{"compound": "amorphous InGaZnO4 (cooled at 3 K/ps)", "system": "Zn atom (bonded to 5 O at 1.97 to 2.42 Å), defect-free, quenched sample 3", "method": "r2SCAN", "remark": "such values missed their lab check; a learned potential made the glass", "quadrupole coupling C_Q of ⁶⁷Zn [MHz]": 20.8, "field-gradient asymmetry η": 0.85}